DFT results

The reaction N-H* + SiH4 → N-SiH3* + H2 (first ligand exchange) on β-Si3N4(0001) with 6.0 NH2 and 6.0 NH per nm² (1.50 nm² cell) was studied in r2SCAN+rVV10, where its d(Si-N) of the new bond, product equals 1.71 Å.

Within r2SCAN+rVV10, the reaction O-SiH2(NEt2)* + NH3 → O-SiH2(NH2)* + HNEt2 (co-reactant's ligand exchange; following O-H* + SiH2(NEt2)2 → O-SiH2(NEt2)* + HNEt2; the grafted Si is bonded to one O of the surface) on α-cristobalite SiO2(101) with 4.9 single Si-OH groups per nm² (1.63 nm² supercell) is found to have a d(Si-N) of the new bond, product of 1.72 Å and a d(H-O) of the new bond, product of 0.99 Å.